Calculated properties

| formula | space group | case | functional | remark | result |
|---|---|---|---|---|---|
| CH3OH* dissociation to CH2OH* + H* on CH2CHCHCH2/Mo(110) with 1.8 CH2CHCHCH2 species/nm² | - | surface cell area 1.12 nm² | harmonic transition-state theory on RPBE//rev-vdW-DF2 | the layer has a lower arrangement that the search missed | log10(k_f/s⁻¹) at 200 °C 3.7; log10(k_f/s⁻¹) at 300 °C 5.2; log10(k_f/s⁻¹) at 400 °C 6.3; log10 of the site-normalized backward rate constant in s⁻¹ at unit coverages, 300 °C 1.2 |
| cubic Si | #227 | Ti interstitial at the perfect screw (0°) dislocation, Burgers vector 1/2⟨110⟩, line along ⟨110⟩, core structure: glide set, reconstructed with a double period, one defect per 15.4 Å of line | r²SCAN | - | nearest-neighbour distance of Ti in the bulk, charge state +1 2.47 Å; q_Löwdin(Ti), bulk, defect charge +1 0.51 e; Hirshfeld magnetic moment of Ti in the bulk in charge state +1 1.41 μB |
| a-InGaO (In:Ga = 1:5) | - | O atom (bonded to 3 Ga; to 4 Ga without the defect; 2.92 Å from the defect) at an O vacancy (charge 0; the missing O was bonded to 3 Ga; nearest metals Ga at 1.4 Å, Ga at 1.7 Å, Ga at 2.1 Å, Ga at 3.1 Å and Ga at 3.6 Å) | r²SCAN | not checked against measurements; a learned potential made the glass; with the core hole its sign may differ | O 1s BE shift (initial state only) vs. mean O BE of the defect-free film 0.29 eV; O 1s binding energy shift in the initial-state approximation, relative to the same atom without the defect 0.21 eV |
| C | Fd-3m | Mg on C's site next to a vacancy of C, charge -1, spin 3/2, about C2h symmetry | DD-PBE0 on HSE06 geometries | such values missed their lab check; the ground state is unsure; not corrected for spin contamination; values under 150 MHz may be the supercell's | spin-spin contribution to the zero-field splitting D 574 MHz; absolute value of the rhombic ZFS parameter E (spin-spin part) 10 MHz |
| SrO-terminated tetragonal SrTiO3 (001), originally clean, after adsorbing 7.4 HCl per square nanometre | - | removal of one surface atom as H2O(g), 1.21 nm² surface cell | rev-vdW-DF2//r2SCAN+rVV10 | not checked against measurements; a rebuilt layer, which a real surface needn't reach; an upper bound | ΔE_removal at the most favorable site found, with any ligands drawn from the surface 1.00 eV |
| a-InGaO (In:Ga = 3:1) | - | In atom (bonded to 6 O at 2.11 to 2.45 Å), defect-free, melt-quenched sample 6 | r²SCAN | such values missed their lab check, which had only other elements; a learned potential made the glass | ¹¹⁵In quadrupolar coupling constant C_Q 193 MHz; quadrupolar asymmetry 0.38 |
| bare (010) surface of NiSi (space group Pnma, b < a and b < c) | - | C atom (bonded to H and 2 C) of intact adsorbed CpH, surface coverage 0.89 nm⁻² | PBEsol ΔSCF on r2SCAN+rVV10 geometries | its lab check passed, but had no case like this; the thin slab distorts; the surface is metastable, as it has a lower form | C 1s BE (vs. E_F, one-point calibration to experiment) 284.11 eV |
| Sn-O bond-breaking reaction in wet etching of Sn silicate by aqueous HCl (cluster model SnF3-OSi(OH)3) | - | 3 additional explicit water molecules, 1 M preassociated etchant, incoming ligand binds to the metal first | ωB97M-V/C-PCM//B3LYP-D4 | this method missed its lab check; the change with temperature is unreliable; the metal has fewer neighbors than in many solids, so may react far more easily than its film; the metal may hold too few waters; ωB97M-V's barriers on metals are below measured ones; forms with a further bridge, which can be much lower, were left out | log10 of the Eyring rate constant per bond (s⁻¹) at 80 °C and 1 M preassociated etchant 6.6 |